Simulation summary

crystal & space group & system & method & remark & result \\
\hline
HfO$_{4}$Zr & Pc, #7 & La$_{\mathrm{Zr}}$–W$_{\mathrm{Hf}}$, polar orthorhombic phase, Hf and Zr in alternate (001) planes, charge -2, spin 3/2, about C1 symmetry, nucleus: Zr with 7 O at 2.05 to 2.22 Å, 3.48 Å from the atom with the most spin & r²SCAN on HSE06 geometries & not checked against measurements & ⁹¹Zr nuclear quadrupole coupling constant (NQCC) 30.1 MHz \\
m-HfO$_{2}$ & - & Ir$_{\mathrm{Hf}}$, -2 charge state, S = 1/2, symmetry close to C1 & r²SCAN on HSE06 geometries & this charge is never the stable one & total hafnium spin population 0.01 electrons; total iridium spin population 0.80 electrons; total oxygen spin population 0.19 electrons \\
the reaction TiCpCl2* → TiCl2* + (Cp)* on Si-terminated TiSi(210) (axes b < c < a) & - & - & harmonic transition-state theory on rev-vdW-DF2 & this method missed its lab check on barriers; DFT didn't follow the whole path & log10(k$_{f}$/s⁻¹) at 200 °C 1.2; log10(k$_{f}$/s⁻¹) at 300 °C 3.3; log10(k$_{f}$/s⁻¹) at 400 °C 4.8; log10 of the backward rate constant in site⁻¹ s⁻¹ at 300 °C and unit coverages 8.2 \\
adsorbate-free cubic-phase TaN(100) with structural distortion & - & C atom (bonded to 3 H and N; one of 2 alike) of intact adsorbed HNMe2, θ = 0.65 nm⁻² & RPBE ΔSCF on r²SCAN+rVV10 geometries & its lab check passed, but had no case like this; the thin slab distorts; the surface is metastable, as it has a lower form; the slab is probably too thin, so it may be 0.4 eV off & BE(C 1s) relative to the Fermi edge with single-line experimental calibration 286.88 eV \\
aqueous [Ta(HPO4)(H2PO4)(OH)3]⁻ & - & distorted octahedral, singlet, ligand bound by 3 phosphoryl O, protonated at phosphoryl O ×3; ligand, in any protonation state: phosphate & ωB97M-V/SMD//B3LYP-D4 with no outer waters & - & smallest Wiberg bond order of the Ta–O–P bonds to the ligand 0.47; highest Wiberg index of the Ta–O(phosphoryl) bonds to the ligand 0.50; smallest Wiberg bond order among the Ta–OH bonds 0.92; highest WBI among the Ta–OH bonds 1.08 \\
amorphous carbon-doped silicon oxide (SiCOH) with a methyl/Si molar ratio of one third (represented by Si$_{30}$C$_{10}$O$_{55}$H$_{30}$) & - & reaction Si-CH3 + HBr → Si-Br + CH4 of one molecule with one Si-CH3 bond, representative scissile bond of 1.83 Å, attacked Si center bearing 3 O and 1 C, departing C bearing 3 H and 1 Si, angled 110°, 111° and 111° from that bond & r²SCAN+rVV10 & barely checked against measurements; the glass is a bond-switching model; probably about 0.2 eV too low, to judge by coupled cluster on molecules & transition state energy E$_{TS}$ (referenced to the free gas and pristine glass) 1.74 eV; E$_{a}$ (from the molecule's lowest state next to the bond) 1.89 eV \\
a-Si:H with C_H = 10 at.% (simulation cell: H$_{12}$Si$_{108}$) & - & reaction Si-Si + HBr → Si-Br + H-Si of one molecule with one Si-Si bond, mean value for 3 representative bonds & r²SCAN+rVV10 & this method missed its lab check on reaction energies; a learned potential made the glass; some cells of the glass have a lower form; many such bonds gave no path; at some sites the attacked bond doesn't fully break & reaction energy ΔE referenced to the isolated molecule and the bare glass, negative if favorable 1.65 eV \\
HfF$_{4}$(100) with a single HfF$_{4}$ unit added & - & ligand transfer F* + SiHCl(CH3)2 → Cl* + SiHF(CH3)2, which hands Cl to the added Hf atom (originally bonded to 6 F), periodic surface cell, 1.52 nm² in area & r²SCAN+rVV10 & not checked against measurements & most strongly bound state energy found, relative to the isolated reactants -1.27 eV; ΔE$_{rxn}$ from the most strongly bound state found to the separated products 1.13 eV \\
SiI$_{2}$CH$_{3}$* dissociation into CH$_{3}$* + SiI$_{2}$* on ScSi(010) with a mixed Sc/Si termination (c < a < b) & - & - & optB88-vdW//rev-vdW-DF2 & the same calculation in rev-vdW-DF2 missed its lab check; only an estimate, as no saddle converged; a reactant or product has no intact minimum; further bonds break past the saddle & activation barrier relative to the adsorbed reactant 0.42 eV \\
gaseous Se(NMe2)2 & - & name: bis(dimethylamido)selenium & G0W0@ωB97X-D3(BJ)//ωB97X-D3(BJ) & - & IE of occupied level 7, numbered from the top with degenerate levels merged 14.2 eV; IE of occupied level 8, numbered from the top with degenerate levels merged 15.2 eV; IE of occupied level 9, numbered from the top with degenerate levels merged 15.2 eV; IE of occupied level 10, numbered from the top with degenerate levels merged 15.6 eV; IE of occupied level 11, numbered from the top with degenerate levels merged 15.9 eV; IE of occupied level 12, numbered from the top with degenerate levels merged 16.3 eV \\
normal Si–O bond near the interface of SiO$_{2}$ on Si$_{0.75}$Ge$_{0.25}$(001) with its lattice strained to that of Si & - & 0.8 Å into the amorphous SiO2 from interface 1, total charge 0, reaction: among the atoms of Si-O + HCl, a step that breaks Cl-H and forms Si-Cl and O-H & RPBE & one path at one site in one model; a more direct path may be much lower; not checked against measurements & relative energy of the transition state (zero: separated neutral site and HCl gas molecule) 2.54 eV \\
hydroxylated h-La$_{2}$O$_{3}$(0001) (rearranged, surface OH) after OH → Br substitution at 5.0 nm⁻² & - & periodic surface cell, 1.20 nm² in area & r²SCAN+rVV10 & a rebuilt layer, which a real surface needn't reach; from a provisional projection & ICOHP_avg,before of retained La–O back bonds for surface La that ends up bonded to 2 added Br -3.24 eV; avg. ICOHP (La–O back bonds, intact), after modification, surface La bound to 2 added Br -3.01 eV \\
the reaction IrCl3* → IrCl2* + Cl* on Ir(111) precovered with 21.3 B per nm² & - & 1.03 nm² cell & rev-vdW-DF2 & this method missed its lab check on clean surfaces' barriers; the barrier may be too high, as the path starts above the reactants' lowest state; the saddle has no imaginary mode on a rigid slab; the surface itself rearranges; the search may have missed a lower arrangement of the layer & apparent activation barrier, referenced to the gas-phase reactant -5.33 eV \\
TaBr$_{5}$ on the Si-terminated (10$\bar{1}$2) surface of TaSi$_{2}$ precovered with 7.9 Cl/nm² & - & slab area 1.53 × 10⁻¹⁴ cm² per cell & r²SCAN+rVV10//rev-vdW-DF2 & the same calculation in rev-vdW-DF2 missed its lab check on clean surfaces; the surface itself rearranges; the layer rearranges into a lower form than its reference; may include a further rebuilding of the surface & adsorption energy E$_{ads}$ (negative = bound) -0.52 eV \\
β-Si3N4 & P63/m & Pd on Si's site, charge -2, spin 1, about Cs symmetry & DD-PBE0 on HSE06 geometries & - & total nitrogen spin population 0.66 electrons; total palladium spin population 1.26 electrons; total silicon spin population 0.08 electrons \\
gaseous Mo(EtCp)(CO)2(NO) & - & name: dicarbonyl(ethylcyclopentadienyl)(nitrosyl)molybdenum & G0W0@ωB97X-D3(BJ)//ωB97X-D3(BJ) & not checked against measurements & IE of occupied level 13, numbered from the top with degenerate levels merged 16.2 eV; IE of occupied level 14, numbered from the top with degenerate levels merged 17.3 eV; IE of occupied level 15, numbered from the top with degenerate levels merged 18.2 eV; IE of occupied level 16, numbered from the top with degenerate levels merged 18.3 eV; IE of occupied level 17, numbered from the top with degenerate levels merged 18.5 eV; IE of occupied level 18, numbered from the top with degenerate levels merged 18.5 eV \\
InP (110) surface, otherwise clean & - & reaction C2H5* + H* → C2H6(g) (recombinative desorption) at two bonded surface atoms (In-C2H5 and P-H), slab model with a 1.47 nm² lateral cell & RPBE//r²SCAN+rVV10 & r2SCAN+rVV10 missed its lab check on barriers; a higher saddle may lie on the way & activation energy 1.70 eV; reverse activation energy from the adsorbed products 2.17 eV \\
gallium zinc oxide (amorphous, 5 Ga per 1 Zn) & - & O atom (bonded to 3 Ga; 3.49 Å from the defect) at an O vacancy with two H 2.7 and 4.2 Å away (charge +2; as one H on metal and a hydroxyl; the missing O was bonded to 3 Ga; the metals nearest to the vacant site are Ga at 2.0 Å, Ga at 2.1 Å, Ga at 2.4 Å, Ga at 2.8 Å and Ga at 3.4 Å) & HSE06 on r²SCAN geometries & such values missed their lab check; a learned potential made the glass & ¹⁷O C_Q 5.65 MHz \\
corundum (Al$_{2}$O$_{3}$) & - & Pt$_{\mathrm{Al}}$, total magnetization (μB): 1 for q = 0, 2 for q = -1 & HISS & such barriers missed their lab check, and real ones can be far lower & classical electron-capture energy barrier from the crossing of the configuration-coordinate curves, initial charge 0 0.70 eV; E$_{b}$ (Marcus), electron capture, q = 0 0.74 eV; activation barrier for capture of a hole at charge -1, Marcus model 1.69 eV \\
P4̅m2 InAlP$_{2}$ with C at 3.4×10²⁰ cm⁻³ on 1.56% of P sites & - & periodically doped ordered alloy, neutral impurities, r2SCAN cell parameters from before doping, excluding SOC & TASK on r²SCAN geometries & not checked against measurements & dopant-induced VB edge shift (host-core reference) 0.037 eV; retained spectral weight at the valence band maximum (VBM) 99 %; C contribution to the valence band maximum 1.7 %; CBM energy of the doped crystal relative to the pristine CBM, after alignment at the host cores 0.024 eV; retained spectral weight at the conduction band minimum (CBM) 99 %; C-projected weight of the conduction-band edge 1.2 % \\
Ti & P63/mmc & Hf on Ti's site at the top of the slip by 1/3[-12-10] on (10-10) & PBEsol on r²SCAN geometries & not checked against measurements & E$_{seg}$ at the site nearest the fault plane, negative for binding -0.163 eV \\
gas-phase reaction Mg(OAc)2 → Mg(OAc) + OAc & - & - & a collision-limit estimate on PBE0-D3(BJ) & not checked against measurements & log10(k∞,max/s⁻¹) at 200 °C -37.0; log10(k∞,max/s⁻¹) at 300 °C -27.1; log10(k∞,max/s⁻¹) at 400 °C -20.2 \\
Co/Ru(10$\bar{1}$0) (single adatom) & - & - & transition-state theory on r²SCAN+rVV10 with PBEsol's prefactor & this method missed its lab check on barriers; the slab's magnetism may be an artefact & hopping rate per path in the second easiest direction at 25 °C 3.3e-06 s⁻¹; hopping rate per path in the second easiest direction at 100 °C 0.013 s⁻¹; hopping rate per path in the second easiest direction at 250 °C 150 s⁻¹; hopping rate per path in the second easiest direction at 400 °C 29000 s⁻¹ \\
SiH$_{3}$ adsorbed on a Co/Si-terminated CoSi(100) slab already carrying 0.6 iPr-dad per nm² & - & 1.56 nm² cell, iPr-dad: 1,4-diisopropyl-1,4-diazabutadiene & optB88-vdW//rev-vdW-DF2 & the same calculation in rev-vdW-DF2 missed its lab check on clean surfaces & formation energy (reference species: SiH$_{4}$(g), H$_{2}$(g)) -1.21 eV \\
interstitial H near the interface of amorphous HfO2 on amorphous Al2O3 & - & 1.9 Å into the amorphous Al2O3 from interface 1, bonded to 1 O at charge +1, bonded to 2 Al at charge -1 & HSE06 & one site in one model; not converged with the cell's size; this method missed its lab check; includes rebonding & ΔQ (+1/-1) 18.2 amu^½ Å \\
pre-reaction complex of the gas-phase oxidative addition Ru(CH$_{2}$CHCH$_{2}$)$_{2}$ + NH$_{3}$ → RuH(CH$_{2}$CHCH$_{2}$)$_{2}$(NH$_{2}$) & - & S = 0 & r²SCAN-D4//ωB97X-D3(BJ) & not checked against measurements & relative enthalpy at 298 K (vs. separated reactants) -93.6 kJ mol⁻¹ \\
oxygen vacancy near the a-SiO$_{2}$/β-Ga$_{2}$O$_{3}$($\bar{2}$01) interface & - & 1.0 Å into the β-Ga$_{2}$O$_{3}$ layer from interface 1, site with 3 gallium neighbours & TASK & one site in one model; a metastable level in HSE06; the same calculation in HSE06 missed its lab check & defect transition energy (+2/+1) measured upward from the top of the β-Ga$_{2}$O$_{3}$ valence band 1.73 eV; defect transition energy (+1/0) measured upward from the top of the β-Ga$_{2}$O$_{3}$ valence band 1.53 eV \\
Se-substituted polar orthorhombic ZrO$_{2}$ (Pca2_1) with Se on 3.12% of the anion sites & - & supercell of Zr$_{32}$O$_{62}$Se$_{2}$, σ$_{ij}$ = 0 for all components & GGA-PBEsol & not checked against measurements & a-axis lattice parameter 5.294 Å; unit-cell edge b 5.095 Å; c lattice parameter 5.093 Å \\
Nb$_{2}$O$_{5}$ in non-crystalline form & - & one Kr atom, at one cell's bottleneck, in a ring of 5 Nb and 5 O atoms, centred 1.97 Å from the nearest atom of the undisturbed glass, closest contact Kr to O 2.53 Å & PBE0-D3(BJ) on r²SCAN+rVV10 geometries & not checked against measurements; a learned potential made the glass; bonds of the glass change; one of the path's saddles is unconfirmed, so the barrier may be too low & E$_{TS}$ − E$_{gas}$ for permeation (TS: highest point of the easiest path through the glass, gas: free-gas reference state) 3.90 eV; percolation barrier for diffusion through the glass, measured from the deepest site 3.59 eV \\
m-phase HfO$_{2}$ (P21/c) containing aluminum at 3.12% and phosphorus at 3.12% of all cations & - & unstressed, disorder represented by a single Hf$_{30}$AlPO$_{64}$ quasirandom cell & r²SCAN+rVV10 & - & angle between the a and c axes of the monoclinic cell (β) 98.7 deg; V/N$_{cation}$ 34.23 Å³ \\
reaction SiBrI2* → SiBrI* + I* on C54-TiSi2(131) & - & - & non-spin-polarized r²SCAN+rVV10//rev-vdW-DF2 & the same calculation in rev-vdW-DF2 missed its lab check; these minima needn't be the lowest & E$_{a}$ (forward, from the last local minimum before the TS) 0.047 eV; barrier of the reverse reaction from the nearest minimum on the product side of the transition state 0.350 eV \\
(101)-oriented α-cristobalite SiO$_{2}$ with a single-silanol surface concentration of 4.9 × 10¹⁴ cm⁻² & - & C atom (in C7H9MgO3; bonded to 2 H and 2 C) of the adsorbed product of the step O-Mg(EtCp)* + O3 → O-Mg(EtCpO3)* (earlier: Mg(EtCp)2 binds at O-H and loses EtCp as EtCpH), θ = 0.61 nm⁻² & r²SCAN on r²SCAN+rVV10 geometries & the product may have lower forms & C Bader charge (ground state) -0.01 e; q$_{Bader}$(C) with the core hole (hole charge included) -1.12 e; Bader electrons gained by the adsorbate upon core-hole creation (overestimates the charge transfer) 0.06 \\